Within HSE06, the (010) surface of SrZn2Al5 in Immm (18.3 Å film) is found to have a density of states within about 0.2 eV of the Fermi energy of 0.280 states/eV per atom. Within r²SCAN, Cd substituting for Ag in MgAg2SnS4 in P-42m (1 in 8) is found to have a lattice constant a of 5.700 Å, a unit-cell parameter c of 5.950 Å, a mean distance between the dopant and its 4 nearest neighbours of 2.549 Å and a volume change per atom of 1.240 %. Within LDA, Fe4CoSi in P4/mmm, No. 123 is found to have a density of states within about 0.2 eV of the Fermi energy of 0.749 states/eV per atom, a spin polarization around the Fermi energy of -51.56 % and a maximum local spin moment of 2.805 μ_B. Within PET-OMat-S (machine-learned potential), a (110)-oriented surface of Sc4NiCu3 in P4/mmm, No. 123 (9.0 Å thick) is found to have an E_surf of 1.11 J/m^2. Within PET-MAD-S 1.6 (machine-learned potential), Ga2Al3As4Sb in Imm2, No. 44 (remark: without LO-TO splitting) is found to have a highest-frequency Γ mode without LO–TO splitting of 380 cm-1. Within PBEsol, the Rh_Ge[0] defect in RhAl6Ge2 in P31m, No. 157 (54-atom host supercell) is found to have a density of states within about 0.4 eV of the Fermi energy of 0.266 states/eV per atom. B substituting for Si in Zn2SiO4-V in Imma (1 in 4) was studied in r²SCAN, where its energy of substitution equals 4.14 eV. The Pt_Rh defect (site 4 of 4) in ScNb2Rh9 in P4/mmm, No. 123 (x_Pt = 5.56%) was studied in r²SCAN, where its lattice constant a equals 3.877 Å, its unit-cell parameter c equals 11.67 Å, its mean distance between the dopant and its 12 nearest neighbours equals 2.758 Å and its volume change per atom equals 0.346 %. A (010)-oriented surface of Cs2SrZn2S4 in C2/m, No. 12 (6.1 Å thick) was studied in HSE06, where its VBM depth below vacuum equals 4.07 eV. Zr2TaC2N in P3m1, No. 156 was studied in HSE12, where its density of states within about 0.4 eV of the Fermi energy equals 0.209 states/eV per atom. ordered Cd0.25Zn0.75S in R3m, No. 160 was studied in PET-OMAD-S+D3(BJ) (machine-learned potential), where its ΔEf equals -0.80 eV/atom. A (111)-oriented surface of Sc6Si2C in Fm-3m, No. 225 (15.0 Å thick) was studied in HSE06, where its electron work function equals 3.72 eV.